{"compound": "Ru3Ir2Co (10-10)", "space_group": "No. 164", "system": "6.9 Å film", "method": "PBEsol", "specific surface energy [J/m2]": 3.17}
{"compound": "Sr2ZnNBi", "space_group": "P21/m", "system": "(010) surface, 8.4 Å film", "method": "HSE06", "specific surface energy [J/m2]": 0.70}
{"compound": "ordered Cd0.4Zn0.6S0.6Se0.4 (100)", "space_group": "No. 44", "system": "6.0 Å film", "method": "r2SCAN", "specific surface energy [J/m2]": 0.48}
{"compound": "RuPSe (010)", "space_group": "No. 14", "system": "5.9 Å film", "method": "r2SCAN", "specific surface energy [J/m2]": 1.23}
{"compound": "La2CuSi (11-20)", "space_group": "No. 160", "system": "4.2 Å film", "method": "HSE06", "remark": "doubtful: it includes the strain energy of another functional's geometry", "specific surface energy [J/m2]": 0.92}
{"compound": "HfNbCSn (10-10)", "space_group": "No. 186", "system": "8.4 Å film", "method": "r2SCAN", "specific surface energy [J/m2]": 2.38}
{"compound": "Ta2NbC3 (10-10)", "space_group": "No. 164", "system": "10.9 Å film", "method": "PET-OMAD-S (machine-learned potential)", "specific surface energy [J/m2]": 3.62}
{"compound": "Cs2BaCd2Te4", "space_group": "C2/m", "system": "(010) surface, 7.1 Å film", "method": "PBEsol+D3(BJ)", "remark": "doubtful: it includes the strain energy of another functional's geometry", "specific surface energy [J/m2]": 0.63}
{"compound": "TiAgAl2 (100)", "space_group": "No. 119", "system": "3.9 Å film", "method": "HSE12", "remark": "doubtful: it includes the strain energy of another functional's geometry", "specific surface energy [J/m2]": 1.69}
{"compound": "ZnBi2O6 (10-10)", "space_group": "No. 162", "system": "9.5 Å film", "method": "optPBE-vdW", "remark": "doubtful: it includes the strain energy of another functional's geometry", "specific surface energy [J/m2]": 1.36}
{"compound": "calcium nitride fluoride (001)", "space_group": "No. 227", "system": "12.3 Å film", "method": "r2SCAN", "specific surface energy [J/m2]": 0.69}
{"compound": "KAgSe", "space_group": "P4/nmm", "system": "(100) surface, 8.9 Å film", "method": "PBEsol+D3(BJ)", "remark": "doubtful: it includes the strain energy of another functional's geometry", "specific surface energy [J/m2]": 0.71}